Calculated properties

r²SCAN run on Ag2ZnO4 (Fd-3m) finished: atomic volume = 12.4 A^3/atom
r²SCAN run on orthorhombic Ba₂Ag₄O₃ (Cmcm) finished: density = 7.63 g/cm³, signed distance to the hull of all other phases (positive above) = 45 meV per atom, cohesive energy Ec = 3.99 eV atom⁻¹, DOS at the Fermi level = 0.12 per eV per atom
r²SCAN run on orthorhombic Ni₃Cu₃Te (Amm2) finished: ΔHf = -0.01 eV atom⁻¹
r²SCAN run on BaSn2AsN (P-1) finished: density = 4.58 g/cm³, signed distance to the hull of all other phases (positive above) = 61 meV per atom, cohesive energy Ec = 3.75 eV atom⁻¹, DOS at the Fermi level = 0.08 per eV per atom